DFT results

| compound | space group | system | method | remark | average DOS within approximately ±0.2 eV of the Fermi level [states/eV per atom] |
|---|---|---|---|---|---|
| rhombohedral Ni2SSc2Sn | R3m | -2% biaxial strain parallel to (0001) | DFT-LDA | doubtful | 0.143 |